DFT results

- 2H-lead(II) iodide, -3.6% biaxial strain in the (0001) plane, other dimensions held: MS2 computed band gap 2.33 eV [measured: unstrained PbI2 (P-3m1): band gap 2.32 eV (298 K, direct)]